DFT results

With r2SCAN+rVV10, we obtain for the removal of one surface atom as SrF2(g) on clean SrO-terminated tetragonal SrTiO3(001) surface after substitution of 5.0 O nm⁻² by 2 F each (1.21 nm² cell) (remark: not checked against measurements; a rebuilt layer, which a real surface needn't reach; an upper bound) a minimum removal energy over the sites sampled, any ligands coming from the surface of 5.25 eV.

With RPBE//r2SCAN+rVV10, we obtain for the removal of one surface atom as Ir(g) on F-covered Ir(100) at a coverage of 6.8 F atoms/nm², starting from the clean surface (1.18 nm² cell) (remark: not checked against measurements; an upper bound) a minimum removal energy over the sites sampled, any ligands coming from the surface of 6.54 eV.

Calculations on the removal of one surface atom as SiO(g) on 4H-SiC(000-1), with one H on each top C atom, after adsorbing 2.0 O per nm² (0.98 nm² cell) with HSE06//r2SCAN+rVV10 (remark: not checked against measurements; a rebuilt layer, which a real surface needn't reach; an upper bound; on the hexagonally stacked one of this polytype's two terraces) yield a minimum removal energy over the sites sampled, any ligands coming from the surface of 4.73 eV.

With rev-vdW-DF2//r2SCAN+rVV10, we obtain for the removal of one surface atom as GeCl(g) on Ge(111), H-capped at every top Ge atom, with Cl in place of 0.8 H per nm² (1.25 nm² cell) (remark: not checked against measurements; an upper bound) a minimum removal energy over the sites sampled, any ligands coming from the surface of 4.13 eV.

Calculations on the removal of one surface atom as GaBr3(g) on previously adsorbate-free (10-10) face of GaN loaded with 4.1 HBr per square nanometer (0.99 nm² cell) with HSE06//r2SCAN+rVV10 (remark: not checked against measurements; an upper bound) yield a minimum removal energy over the sites sampled, any ligands coming from the surface of 8.07 eV.

Calculations on the removal of one surface atom as NH3(g) on NbN(100) slab, initially bare, with H surface coverage of 20.6 atoms per square nanometre (0.78 nm² cell) with RPBE//r2SCAN+rVV10 (remark: not checked against measurements; a rebuilt layer, which a real surface needn't reach; an upper bound) yield a minimum removal energy over the sites sampled, any ligands coming from the surface of 0.47 eV.

Calculations on the removal of one surface atom as Ag(g) on O-covered Ag(100) at a coverage of 18.1 O atoms/nm², starting from the clean surface (1.33 nm² cell) with rev-vdW-DF2//r2SCAN+rVV10 (remark: not checked against measurements; a rebuilt layer, which a real surface needn't reach; an upper bound; the slab may be too thin) yield a minimum removal energy over the sites sampled, any ligands coming from the surface of 2.71 eV.

Calculations on the removal of one surface atom as WO2Cl2(g) on initially bare monoclinic WO3(001), after replacing 1.8 O per nm² by 2 Cl each (1.08 nm² cell) with RPBE//r2SCAN+rVV10 (remark: not checked against measurements; an upper bound) yield a minimum removal energy over the sites sampled, any ligands coming from the surface of 0.40 eV.